crystal & space group & case & method & remark & energy relative to the Pmm2 order with 33% unlike pairs [meV/atom] \\
\hline
orthorhombic TaWN$_2$ & Pmm2, No. 25 & Pmm2 chemical order, 50% hetero-pairs & optB86b-vdW & doubtful: it includes the strain energy of another functional's geometry & -7.799 \\